Calculated properties

formula & method & remark & log10 of the forward rate constant in s⁻¹ (200 °C, per site at unit coverages) & log10 of the forward rate constant in s⁻¹ (300 °C, per site at unit coverages) & log10 of the forward rate constant in s⁻¹ (400 °C, per site at unit coverages) \\
\hline
reaction Ru(C2H5)Cp(CO)2* + O* → Ru(C2H4)Cp(CO)2* + OH* on Ru(10-11) & harmonic transition-state theory on rev-vdW-DF2 & this method missed its lab check on barriers; the barrier may be far too high, as the path may not begin at the reactant's lowest pose; only an estimate, as no saddle converged; further bonds break past the saddle & 1.3 & 3.3 & 4.7 \\